Calculated properties

Task: estimate the DFT (PBEsol) result for Pb2 S1 Te1 in R-3m (R-3m order with 38% unlike pairs).
Answer: energy measured from that of the R-3m ordering with an unlike-pair fraction of 25% -0.400 meV atom⁻¹